First-principles data

| crystal | space group | method | result |
|---|---|---|---|
| Zr2N | I4_1/amd | r2SCAN meta-GGA | bulk modulus K 169 GPa |
| Eu3Pd2 | R-3 | r2SCAN meta-GGA | electronic density of states at the Fermi level N(E_F) 0.76 per eV per atom |
| KMn(CO3)(PO4) | P21 | r²SCAN+U | E above hull 0.0 meV atom⁻¹; density 2.92 g cm⁻³ |
| CrMn2Ir | P4/mmm | r2SCAN meta-GGA | (ρλ)_max (worst transport axis) 22.3 ×10⁻¹⁶ Ω m²; transport spin polarisation 41 % |
| Sr3NbN3 | P6_3/m | r2SCAN meta-GGA | Pugh's ratio B/G 3.06; longitudinal elastic wave velocity (v_l) 4.44 km/s; transverse acoustic velocity 2.12 km/s; mean sound speed 2.38 km/s; Debye temperature θ_D 257 K; lower limit of lattice thermal conductivity 0.63 W/(m·K) |
| K2EuBe2F8 | R-3m | r2SCAN meta-GGA | splitting between the top valence band and the next same-spin band 0.00 eV |
| SnSb4Te7 | P2_1/m | r²SCAN+rVV10 | zz component of the Sn electric-field-gradient tensor in its principal axis system -8.22 ×10²¹ V/m²; η_Q(Sn) 0.01 |
| NbNi4Al5 | P4/mmm | r2SCAN meta-GGA | electronic density of states at the Fermi level N(E_F) 0.37 per eV per atom |
| Y2RhZn3 | Cm | r2SCAN meta-GGA | atomic volume 19.2 A^3/atom |
| InAlSe3 | Cmc2_1 | r²SCAN+rVV10 | average Bader charge of In 1.26 e; average Bader charge of Al 2.21 e; average Bader charge of Se -1.16 e |
| C18H10F2N2O | P-1 | r²SCAN+rVV10 | average QTAIM atomic volume of C 10.2 Å3; average QTAIM atomic volume of H 6.4 Å3; average QTAIM atomic volume of O 13.3 Å3; average QTAIM atomic volume of N 16.2 Å3; average QTAIM atomic volume of F 15.1 Å3 |
| CsLa2AgSe4 | Cmcm | r²SCAN+rVV10 | atomic volume 31.1 A^3/atom |
| Sc6CuAl5 | Cmmm | r2SCAN meta-GGA | computed E_gap 0.00 eV |
| Ti3Rh2Zn | P4/mmm | r2SCAN meta-GGA | (ρλ)_max (worst transport axis) 17.7 ×10⁻¹⁶ Ω m² |
| ScPd2AgGa2 | P-3m1 | r2SCAN meta-GGA | magnitude of C_Q(Ga) 37.5 MHz; highest NQR transition frequency for Ga 18.8 MHz |
| Y4PdZn2Al | R-3m | r2SCAN meta-GGA | ΔE_f -0.53 eV/atom |